Calculated properties

Ag2Cu7 (space group C2/m), neutral N interstitial, 27-atom cell
functional: DFT-PBEsol
DOS near E_F (about ±0.4 eV): 0.290 states/eV per atom

triclinic In4Ga3As3Sb4 (space group P1), P-for-As substitution (next to 4 In), 1-in-6 replacement
functional: DFT-PBEsol
substitution energy: 0.02 eV

tetragonal Rh3Pd (space group P4/mmm), (110) facet, 7.6-Å-thick slab
functional: r²SCAN+SOC
workfunction: 5.08 eV

hexagonal NbMoRuC (space group P-6m2), Zr-for-Nb substitution, 1-in-8 replacement
functional: r²SCAN+SOC
remark: doubtful: it includes the strain energy of another functional's geometry
substitution energy: -0.25 eV

tetragonal V5Al4 (space group I4/mmm)
functional: DFT-PBEsol
remark: without LO-TO splitting
highest-frequency Γ mode without LO–TO splitting: 360 cm-1

tetragonal Zn3Ga2Sn3N8 (space group P-4), C-for-N substitution (next to 1 Ga, 2 Sn and 1 Zn), 6.25% C substitution
functional: vdW-DF3-opt1
calculated energy gap between occupied and unoccupied states: 0.000 eV

rhombohedral Cs3Rb2AuSb2 (space group R-3m)
functional: DFT (r2SCAN)
CBM effective mass: 0.22 m_0

monoclinic LaSbO4 (space group C2/c)
functional: HISS
calculated widest DOS gap near the Fermi level E_F: 4.962 eV
calculated energy gap between occupied and unoccupied states: 4.962 eV

cubic YScInAl (space group F-43m)
functional: rev-vdW-DF2
remark: doubtful: it includes the strain energy of another functional's geometry
E_f: -0.45 eV/atom

monoclinic SrTa2O6 (space group C2/m), (010) facet, 7.7-Å-thick slab
functional: r²SCAN+rVV10
surface energy per unit area: 1.12 J/m2

In2Ga4AlAs7 (space group R3m)
functional: DFT (LDA)
calculated energy gap between occupied and unoccupied states: 0.000 eV

CoAl6Si2 (space group P31m), Ge substituting for Si, 1 in 12
functional: DFT (r2SCAN)
a-axis lattice constant: 6.561 Å
lattice parameter c: 3.656 Å
doped-site bond distance d_avg, averaged over the 9 nearest neighbours: 2.715 Å
relative variation of the volume per atom: 0.337 %

trigonal SrNiTeO6 (space group P312), (11-20) facet, 5.0-Å-thick slab
functional: r²SCAN+rVV10
EA: 5.65 eV

trigonal Zr6AuBi2 (space group P31m), Sc-for-Zr substitution (11-fold site), 1-in-18 replacement
functional: WC
remark: doubtful: it includes the strain energy of another functional's geometry
substitution energy: -0.20 eV

monoclinic ScAg3AsPO8 (space group Cm)
functional: DFT-PBEsol
remark: doubtful
directionally averaged hole effective mass (harmonic mean): 3.005 m_0

monoclinic LaYS3 (space group P21/m)
functional: PET-OMAD-S (machine-learned potential)
V/N: 24.6 Å^3/atom